First-principles data

Q: What does r2SCAN+rVV10 give for Ca-Zr co-doped wurtzite AlN with 16.7% Ca and 16.7% Zr on the cation sites ((0001) film at +1% biaxial strain, one quasi-random Al32Ca8Zr8N48 cell)?
A: The crystallographic density is 3.641 g/cc, the effective polar phonon frequency normal to the c axis is 546 1/cm and the effective polar phonon frequency parallel to c is 451 1/cm.

Q: What does r2SCAN+rVV10 give for wurtzite Al0.67Sc0.33N with In on 4.17% of the cation sites (stress-free, one quasi-random Al30Sc16In2N48 cell)?
A: The crystallographic density is 3.594 g/cc, the effective polar phonon frequency normal to the c axis is 604 1/cm and the effective polar phonon frequency parallel to c is 488 1/cm.

Q: What does r2SCAN+rVV10 give for Hf0.5Zr0.5O2 in the tetragonal P42/nmc phase with 6.25% carbon substitution on the cation sublattice (stress-free, one quasi-random Hf15Zr15C2O64 cell) (remark: the tetragonal cell is distorted, and is tetragonal only on average)?
A: The crystallographic density is 7.896 g/cc and the effective polar-mode frequency is 269 1/cm.

Q: What does r2SCAN+rVV10 give for Al+Ta co-substituted ZrO2 with the tetragonal P42/nmc structure (cation-site fractions: 6.25% Al, 6.25% Ta) (clamped to the polar phase's (001) plane at 0% biaxial strain, in its own lowest orientation, one quasi-random Zr28Al2Ta2O64 cell) (remark: the tetragonal cell is distorted, and is tetragonal only on average)?
A: The crystallographic density is 6.186 g/cc and the effective polar-mode frequency is 237 1/cm.

Task: estimate the r2SCAN+rVV10 result for tetragonal (P42/nmc) ZrO2 with Si on 6.25% of the cation sites (clamped to the polar phase's (001) plane at +1% biaxial strain, in its own lowest orientation, one quasi-random Zr30Si2O64 cell) (remark: the tetragonal cell is distorted, and is tetragonal only on average).
Answer: crystallographic density 5.778 g/cc and effective polar-mode frequency 237 1/cm

Task: estimate the r2SCAN+rVV10 result for Ba-substituted polar orthorhombic ZrO2 with Ba on 3.12% of cation sites and 1.56% of the O sites vacant to compensate it ((001) film at -1% biaxial strain, one quasi-random Zr31BaO63 cell).
Answer: crystallographic density 6.108 g/cc and effective polar-mode frequency 309 1/cm

Task: estimate the DFT-PBEsol result for H atoms dispersed at random in the lattice interstices of iridium (Fm-3m) (5.8 per 100 lattice sites).
Answer: volumetric mass density 22.4 g/cc and volumetric strain with respect to the ideal crystal with an equal number of sites (error bar of at least 0.5 percentage points) 1.1 %

Q: What does r2SCAN+rVV10 give for wurtzite AlN with Gd on 8.33% of the cation sites ((0001) film at -2% biaxial strain, one quasi-random Al44Gd4N48 cell)?
A: The crystallographic density is 4.041 g/cc, the effective polar phonon frequency normal to the c axis is 658 1/cm and the effective polar phonon frequency parallel to c is 594 1/cm.

Q: What does r2SCAN+rVV10 give for B-Gd co-doped wurtzite AlN with 8.33% B and 8.33% Gd on the cation sites (stress-free, one quasi-random Al40B4Gd4N48 cell)?
A: The crystallographic density is 3.957 g/cc, the effective polar phonon frequency normal to the c axis is 600 1/cm and the effective polar phonon frequency parallel to c is 564 1/cm.

Q: What does rev-vdW-DF2 give for solid Zn(Me)2 (molecular crystal, space group P21/c, 4 formula units per primitive cell)?
A: The dens. is 1.746 g/cc, the lattice repeat distance along the unique axis is 7.375 angstrom and the lowest non-acoustic phonon frequency at the Gamma point is 27 1/cm.

Task: estimate the DFT-PBEsol result for Al lattice sites left vacant at random in Al2Ti (Cmmm) (6.2 per 100 lattice sites, or 9% of the Al sites).
Answer: volumetric mass density 3.50 g/cc and volumetric strain with respect to the ideal crystal with an equal number of sites (error bar of at least 0.5 percentage points) -1.5 %

Task: estimate the DFT-PBEsol result for TaN (amorphous) (melt-quenched) (remark: a learned potential made the glass).
Answer: mass-to-volume ratio m/V 13.1 g/cc and volume change from the P-6m2 crystal with as many atoms (uncertain by 0.5 points or more) 16.6 %

Task: estimate the r2SCAN+rVV10 result for the tetragonal P42/nmc phase of ZrO2 with 3.12% of the O sublattice left vacant without charge compensation (clamped to the polar phase's (111) plane at +2% biaxial strain, in its own lowest orientation, Zr32O62 cell).
Answer: crystallographic density 5.946 g/cc and effective polar-mode frequency 175 1/cm

Task: estimate the rev-vdW-DF2 result for solid C8H18Cl4Si2 (SMILES CC(C)(C)[Si](Cl)(Cl)[Si](Cl)(Cl)C(C)(C)C) (molecular crystal, space group P-1, 1 formula unit per primitive cell).
Answer: dens. 1.406 g/cc and lowest non-acoustic phonon frequency at the Gamma point 39 1/cm

Q: What does r2SCAN+rVV10 give for Te-substituted Hf0.5Zr0.5O2 (monoclinic, P21/c) with a Te cation fraction of 12.5% (stress-free, one quasi-random Hf14Zr14Te4O64 cell)?
A: The crystallographic density is 7.761 g/cc and the effective polar-mode frequency is 314 1/cm.

Task: estimate the r2SCAN+rVV10 result for Li-Hf co-doped wurtzite AlN with 12.5% Li and 25% Hf on the cation sites (stress-free, one quasi-random Al30Hf12Li6N48 cell).
Answer: crystallographic density 5.538 g/cc, effective polar phonon frequency normal to the c axis 605 1/cm and effective polar phonon frequency parallel to c 410 1/cm